Simulation summary

1. amorphous 1:4:1 indium-gallium-zinc oxide, O atom (bonded to 3 Ga; 2.90 Å from the defect) at an O vacancy holding one H (charge -1; as H on metal; the missing O was bonded to 2 Ga and 1 Zn; nearest metals Zn at 1.6 Å, Ga at 1.7 Å, Ga at 1.9 Å, Ga at 3.2 Å and Ga at 3.2 Å): HSE06 on r²SCAN geometries (remark: such values missed their lab check; a learned potential made the glass; metals trap two of the electrons, and in HSE06 such forms are almost never as stable as charge +1) nuclear quadrupole coupling constant C_Q of ¹⁷O 4.38 MHz
2. amorphous Ga-Zn-O with Ga:Zn = 5:1, O atom (bonded to 2 Ga and 1 Zn; to 3 Ga without the defect; 3.48 Å from the defect) at an O vacancy (charge 0; the missing O was bonded to 3 Ga and 1 Zn; nearest metals Ga at 1.4 Å, Ga at 1.8 Å, Zn at 2.6 Å, Ga at 2.8 Å and Ga at 3.5 Å): LAK on r²SCAN geometries (remark: such values missed their lab check; a learned potential made the glass; includes a lasting rearrangement of the glass) nuclear quadrupole coupling constant C_Q of ¹⁷O 4.67 MHz
3. amorphous In-Ga-O with In:Ga = 1:5, O atom (bonded to 3 Ga; 2.45 Å from the defect) at an O vacancy with two H 4.2 and 7.2 Å away (charge +2; as one H on metal and a hydroxyl; the missing O was bonded to 3 Ga; the metals nearest to the vacant site are Ga at 1.9 Å, Ga at 2.2 Å, Ga at 2.3 Å, Ga at 3.0 Å and Ga at 3.0 Å): r²SCAN (remark: such values missed their lab check; a learned potential made the glass) nuclear quadrupole coupling constant C_Q of ¹⁷O 4.72 MHz, EFG asymmetry parameter η 0.85
4. amorphous Ga-Zn oxide (Ga:Zn = 2:1), O atom (bonded to 2 Ga and 1 Zn; 3.35 Å from the defect) at an O vacancy (charge +2; the missing O was bonded to 2 Ga and 1 Zn; nearest metals Ga at 1.9 Å, Ga at 2.1 Å, Zn at 2.5 Å, Ga at 3.4 Å and Ga at 3.5 Å): HSE06 on r²SCAN geometries (remark: such values missed their lab check; a learned potential made the glass) nuclear quadrupole coupling constant C_Q of ¹⁷O 6.28 MHz
5. amorphous In-Zn-O with In:Zn = 1:2, O atom (bonded to 1 In and 3 Zn; 3.90 Å from the defect) at interstitial H (charge +1; as a hydroxyl; nearest metals In at 2.5 Å, In at 2.5 Å, In at 2.6 Å, In at 2.7 Å and In at 3.5 Å): HSE06 on r²SCAN geometries (remark: such values missed their lab check; a learned potential made the glass; includes a lasting rearrangement of the glass) nuclear quadrupole coupling constant C_Q of ¹⁷O 2.50 MHz